{"compound": "BN", "space_group": "F-43m, cubic", "system": "Cu interstitial, charge +1", "method": "r²SCAN", "smallest eigenvalue of the on-site force-constant matrix of Cu [eV/Å²]": 5.3, "Cu self-force constant in the principal direction of intermediate stiffness [eV/Å²]": 44.1, "on-site force constant of Cu along the stiffest direction [eV/Å²]": 44.1}